According to optB88-vdW, orthorhombic Mn3O4 [Fdd2, orthorhombic] has a magnetic moment of 0.00 μB per atom. Experiment gives Mn3O4 (spinel) a saturation moment per atom of 0.264 μB.